Computed values

Task: estimate the HSE result for interstitial Ir in diamond cubic Si (space group Fd-3m) (charge 0, spin 1/2, about Cs symmetry, nucleus: Si with 4 Si at 2.35 to 2.36 Å, 8.12 Å from the atom with the most spin, mean of 2 alike) (remark: the isotropic part lacks core polarization).
Answer: ²⁹Si isotropic hf coupling (Axx + Ayy + Azz)/3 -12.7 MHz and anisotropic ²⁹Si hyperfine constant b (A∥ = a + 2b) -1.46 MHz